Compound & Space group & System & Method & Voronoi spin population of the atom [electrons] \\
\hline
monoclinic HfO2 & P21/c & C on O's site next to La on Hf's site, charge +2, spin 1/2, on the O site with 3 Hf at a mean 2.08 Å, about C1 symmetry, nucleus: La with 7 O at 2.23 to 2.90 Å, part of the defect, 3.22 Å from the atom with the most spin & PBEsol on HSE06 geometries & 0.016 \\
4H-CSi & - & palladium-on-silicon substitution (Pd$_{Si}$), 4H polytype, charge +1, spin 1/2, on the hexagonal site of Si, about C3v symmetry, nucleus: C with 4 Si at 1.88 to 1.89 Å, 6.36 Å from the atom with the most spin, mean of 3 alike & r2SCAN on HSE06 geometries & 0.013 \\